Task: estimate the r2SCAN result for N_C in Ti2CSb in R-3m (1 in 7).
Answer: a-axis lattice constant 3.232 Å, c lattice constant 20.07 Å, average distance from the impurity site to the 6 nearest atoms 2.125 Å and change in cell volume per atom -0.440 %